compound; space group; case; experiment; method; remark; result
La3CoSi5; R32; -; -; revTPSS; -; net spin moment 0.0 Bohr magnetons per atom
trigonal HfTi2C2; P-3m1; -; -; r²SCAN; -; "mass density 7.56 g/cc; decomposition energy (negative if stable) 71 meV/atom; cohesive energy E_c 7.03 eV per atom; DOS at the Fermi level 0.64 per eV per atom"
fergusonite LaNbO4; -; -; -; r²SCAN; -; net spin moment 0.0 Bohr magnetons per atom
orthorhombic IrCu3; Pnma; (010) face, slab: large; -; BEEF-vdW, on RPBE's structures; -; "BEEF-vdW adsorption energy of H2O -0.26 eV; BEEF-vdW adsorption energy of NH3 -0.59 eV; ΔE(*H2O) − ΔE(*NH3) from DFT with BEEF-vdW 0.33 eV"
orthorhombic TaCuAs2; Pnma; spin polarisation off; -; r²SCAN; -; enthalpy of formation -0.1 eV per atom
double perovskite Sr2AlTaO6; Fm-3m; -; -; r²SCAN; -; calculated minimum direct energy gap 4.18 eV
orthorhombic Sr2Fe2O5; Ima2; -; Sr2Fe2O5 (Pnma): ordered moment 4.5 μB (for Fe, 77 K); r²SCAN; -; "maximum local magnetic moment 3.76 Bohr magnetons; μ_0M 0.00 T; ferromagnetic stabilization energy relative to the lowest competing magnetic order -300 meV per magnetic atom"
orthorhombic SmTiO3; -; (100) face; -; r²SCAN; on (100), N next to Sm and Ti, H to O; final-state energy for NH3 dissociation onto adjacent sites (r2SCAN) -1.21 eV
triclinic Al2Ge3O9; P-1; -; -; r²SCAN; -; "mass density 5.41 g/cc; decomposition energy (negative if stable) 33 meV/atom; cohesive energy E_c 5.50 eV per atom"
orthorhombic CsCuHfSe3; Cmcm; -; -; r²SCAN; -; bulk modulus B 38 GPa
Ti3AlSi5; Cmcm; (010) surface; -; r²SCAN; -; workfunction 4.2 eV
rhombohedral Cs2Pt3In4Sb; R-3m; -; -; r2SCAN+rVV10; -; enthalpy of formation -0.3 eV per atom
tetragonal CoPt5P; P4/mmm; -; -; r²SCAN; -; bulk modulus B 236 GPa
triclinic MnSc14HfO24; P-1; -; -; PBE0; -; "calculated minimum direct energy gap 4.82 eV; mass density 4.34 g/cc; decomposition energy (negative if stable) 10 meV/atom"
FeCoB8; P2/m; -; -; r²SCAN; -; enthalpy of formation -0.1 eV per atom
orthorhombic La3NbO7; Pnma; -; -; r²SCAN; -; bulk modulus B 111 GPa
CsRh4Pd6Zn4As4; P4/mmm; -; -; r2SCAN+rVV10; -; enthalpy of formation -0.6 eV per atom
triclinic Zr2ON2; P1; spin polarisation off; -; r²SCAN; -; enthalpy of formation -2.4 eV per atom
tetragonal BiOBr; P4/nmm; (001) surface; BiOBr (P4/nmm): ionisation energy 5.94 eV (as-prepared powder, UPS); band alignment in G0W0 (on r2SCAN's bands); -; "G0W0 ionization potential 8.41 eV; depth of the G0W0 conduction band minimum below the vacuum level at the most stable surface 4.84 eV"
monoclinic Mn(H2PO3)(H2PO2); Cc; (100) face; -; r2SCAN+U+rVV10; -; E_surf 0.1 J/m²
Ta2VCdP2S2; R-3m; no spin; -; r²SCAN; -; volume 18 Å3/atom
cubic Y4CuTe3; Pm-3m; (100) face, slab: large; -; learned potential, on a structure that it relaxed and DFT didn't; -; "ΔE_H* (MLFF energy and relaxation, not DFT-relaxed) -0.79 eV; ΔE_S* (MLFF energy and relaxation, not DFT-relaxed) -2.93 eV; ΔΔE_ads(H − S) with both relaxation and energies from a machine-learning interatomic potential and no DFT relaxation 2.14 eV"
trigonal Bi2Sc3Hf4N6; P-3m1; (0001) face; -; r²SCAN; -; E_surf 0.1 J/m²
triclinic NaLa7Ta7IO32; P1; -; -; r2SCANh; -; enthalpy of formation -3.2 eV per atom